Formula, Space group, System, Functional, Remark, Result, measured
Ge5HfN8, I-4, -, DFT (PBEsol), -, volume 11.9 Å³ per atom, -
AlTaO4, Cmc2_1, at 5 GPa, DFT (PBEsol), doubtful, hole mass (harmonic mean over directions) 1.167 m_e, -
Zr2GeO6, P-3m1, -, HSEsol, -, calculated smallest direct gap 3.671 eV, -
ordered Cd0.5Zn0.5SnO3, R3, "R3 site ordering, fraction of unlike pairs = 54%", DFT (PBEsol), -, formation energy -1.49 eV per atom, -
BaYSiH, P-6m2, -, MS2, doubtful: it includes the strain energy of another functional's geometry, formation energy -0.50 eV per atom, -
PbSiP2, R3m, +1.6% biaxial strain parallel to (0001), PBE+D3(BJ), -, "energy relative to the unstrained cell 4.944 meV/atom; mean in-plane stress, positive in tension 1.886 GPa", -
Mo6PbS8, R-3, -1.5% biaxial strain in the (0001) plane, GFN1-xTB (tight binding), -, "density of states within about 0.4 eV of the Fermi level 0.607 states/eV per atom; energy relative to the unstrained cell 4.031 meV/atom; mean in-plane stress, positive in tension -2.276 GPa", -
TiO2 (anatase), -, -, GLLB-SC, -, calculated smallest direct gap 4.493 eV, smallest direct gap = 3.5 eV (anatase)